First-principles data

According to PBE, Sc3Si in Cmcm, no. 63 has a magnetic moment of 0.0 μB/atom.